1. Al/P co-substituted Pca2₁ Hf0.5Zr0.5O2 (Al on 6.25% of cation sites, P on 6.25% of cation sites), 0 GPa, Hf14Zr14Al2P2O64 quasirandom supercell, single configuration, single domain, 1-axis on the long axis, 3-axis on the polarization vector as defined from cubic fluorite: GGA-PBEsol (remark: not checked against measurements; functionals disagree widely) piezoelectric constant e33 -0.58 C m⁻²
2. clean Si(111)-2×2 adatom surface, reaction PCl3(g) → PCl2* + Cl* (dissociative adsorption; PCl2 goes to the Si adatom and Cl to the Si rest atom) at an adatom and the nearest rest atom (bare Si and bare Si), 1.54 nm² supercell: transition-state theory on r²SCAN+rVV10 (remark: this method missed its lab check on barriers) log10 of the number of barrier crossings per second per free site from the gas at 1 Torr, 400 °C 2.9, log10 of the number of barrier crossings per second per free site from the gas at 1 Torr, 600 °C 2.5, log10 of the number of barrier crossings per second per free site from the gas at 1 Torr, 800 °C 2.3, log10 of the number of barrier crossings per second per free site from the gas at 1 Torr, 1000 °C 2.2, log₁₀ of the first-order rate constant for reaction from the adsorbed state, in s⁻¹, at 400 °C 10.0, log₁₀ of the first-order rate constant for reaction from the adsorbed state, in s⁻¹, at 600 °C 10.4
3. near-interface O vacancy with 2 N substituted for 2 O beside it, for amorphous Al2O3 on amorphous InGaZnO4, 2.4 Å deep in a-InGaZnO4, measured from interface 1: HSE06 hybrid DFT (remark: one site in one model; involves a charge at which two N have bonded as N2 or its anion; the defect moves or rebonds away from this site; this method missed its lab check) Fermi contact coupling of 14N at the atom carrying the most spin, charge state +5 25.6 MHz
4. cubic yttrium oxide [Ia-3], H–vacancy complex (H_i–V_O), q = -1, point group C1: r2SCAN meta-GGA mean separation of the defect's hydrogen atom from 4 neighbouring yttrium atoms 2.301 Å, total magnetic moment (spin contribution) 0 Bohr magnetons
5. ligand-exchange pathway from MoO2F2 + BCl3 to MoO2ClF + BCl2F in the gas phase: ωB97X-D3(BJ) d(Mo–Cl) of the new bond in the first product 2.24 Å, Mayer bond index for the Mo-Cl bond formed in the first product 0.99, q_Mo (Hirshfeld, product 1) 0.99 e, r(B–F) for the bond formed in the second product 1.32 Å, MBO(B–F) for the new bond in the second product 1.27, Hirshfeld partial charge q(B) in the second product 0.25 e
6. amorphous In-Ga-Zn oxide (In:Ga:Zn = 5:1:6), In atom (bonded to 5 O; to 6 O without the defect; 2.90 Å from the defect) at interstitial H (charge -1; as a hydroxyl; nearest metals Zn at 2.3 Å, Zn at 2.6 Å, In at 2.7 Å, In at 2.9 Å and In at 2.9 Å): LAK on r²SCAN geometries (remark: such values missed their lab check, which had only other elements; a learned potential made the glass; it may ionize in a larger cell; metals trap two of the electrons, and in HSE06 such forms are almost never as stable as charge +1; includes a lasting rearrangement of the glass) QCC C_Q for In-115 -161 MHz
7. gallium antimonide [F-43m], (110)[001] shear loading, all other σ_ij = 0: r2SCAN meta-GGA elastic strain energy per atom at a shear strain of 21% 165.5 meV per atom, elastic strain energy per atom at a shear strain of 24.5% 222.2 meV per atom, elastic strain energy per atom at a shear strain of 28% 285.2 meV per atom, elastic strain energy per atom at a shear strain of 29.5% 313.6 meV per atom, elastic strain energy per atom at a shear strain of 31.5% 354.3 meV per atom
8. polar orthorhombic (Pca21) ZrO2, (101) film at 0% biaxial strain, uniform polarization reversal with the polar and spacer layers swapping roles: GGA-PBEsol (remark: not checked against measurements; another path to the same state is lower) polarization switching barrier 72.0 meV per formula unit